Simulation summary

bare Cu(111), surface Cu atom (bonded to 9 Cu, and to Ga of the adsorbate; level with the adsorbate-free surface's top heavy atom; one of 3 alike) beside reacted GaBr3 (split into BrGa (on Cu) and 2 × Br (on Cu)), coverage 1.14 per nm²
functional: RPBE ΔSCF on r2SCAN+rVV10 geometries
remark: its lab check passed, but had no case like this; other products may be lower
core-level Cu 2p3/2 binding energy (from the Fermi level, calibrated to one measured line): 932.95 eV
core-level Cu 2p3/2 binding-energy shift (relative to the substrate's own line): 0.14 eV